When the band of the Si-O stretch of OH bonded to Si (mixed with the motion of the slab's own bonds; bend of CH bonded to two C and Ir; one mode per cell) at the reacting site after the step O-H* + Ir(MeCp)(chd) → O-Ir(chd)* + MeCpH (chd = 1,3-cyclohexadiene) on α-cristobalite SiO2(101) with 4.9 single silanols per nm² (1.6 nm² cell) is calculated with r2SCAN+rVV10 (remark: the product may have lower forms), the average interatomic distance in the bonds that stretch is 1.617 Å, the longitudinal Cartesian force constant between the bonded atoms is 28.6 eV/Å² and the band composition (share of the assigned motion) is 50 %.